We ran DFT-r2SCAN on YVCo3 (P-6m2) and found that its density is 7.41 g/cm³, its energy above competing phases is 126 meV/atom, its cohesive energy is 4.61 eV/atom and its states at Fermi level is 0.75 per eV per atom.
When potassium strontium nickel oxide (KSr2Ni2O6) (P-1, no. 2) is calculated with r2SCAN+U, the density is 4.99 g/cm³.
We ran DFT-r2SCAN on La3Si3Sb (Cmcm, no. 63) and found that its density is 5.42 g/cm³, its energy above competing phases is 65 meV/atom, its cohesive energy is 4.97 eV/atom and its states at Fermi level is 0.44 per eV per atom.
We ran DFT-r2SCAN on TaRhZn intermetallic (P4/mmm, no. 123) and found that its density is 12.78 g/cm³, its energy above competing phases is 36 meV/atom, its cohesive energy is 5.41 eV/atom and its states at Fermi level is 0.57 per eV per atom.
We ran DFT-r2SCAN on Ta6Mo12Ga5AlB24 (Pmm2) and found that its density is 9.62 g/cm³, its energy above competing phases is 24 meV/atom, its cohesive energy is 6.40 eV/atom and its states at Fermi level is 0.25 per eV per atom.
When Ba3(AsO4)2 (R-3m, no. 166) is calculated with DFT-r2SCAN, the density is 5.57 g/cm³, the energy above competing phases is -171 meV/atom and the cohesive energy is 5.18 eV/atom. Measurements on it find a density of 5.6 g/cm³ (trigonal).
We ran r2SCAN+rVV10 on C3N4 (P63/m, no. 176) and found that its density is 3.57 g/cm³ and its cohesive energy is 5.61 eV/atom. As measured, C3N4 (cubic (c-C3N4), primitive) has a density of 2.62 g/cm³ (X-ray density, recovered to ambient, X-ray diffraction).
We ran DFT-r2SCAN on HfFeSi3 (C2221) and found that its density is 7.66 g/cm³, its energy above competing phases is 44 meV/atom, its cohesive energy is 5.48 eV/atom and its states at Fermi level is 0.23 per eV per atom.
We ran DFT-r2SCAN on scandium palladium boride (ScPdB) (Pmmm, no. 47) and found that its density is 6.70 g/cm³, its cohesive energy is 5.59 eV/atom and its states at Fermi level is 0.30 per eV per atom.
When hafnium nickel arsenide (Hf2Ni3As3) (Pnma, no. 62) (treated as non-magnetic) is calculated with r2SCAN+rVV10, the density is 10.58 g/cm³, the cohesive energy is 5.39 eV/atom and the states at Fermi level is 0.508 per eV per atom.
We ran r2SCAN+rVV10 on molybdenum gold phosphide (MoAu3P2) (P-6m2, no. 187) and found that its density is 12.12 g/cm³, its energy above competing phases is 140 meV/atom, its cohesive energy is 4.24 eV/atom and its states at Fermi level is 0.42 per eV per atom.
When francium bismuth copper fluoride (Fr2BiCu3F11) (Cm, no. 8) is calculated with r2SCAN+U, the density is 5.87 g/cm³ and the energy above competing phases is 26 meV/atom.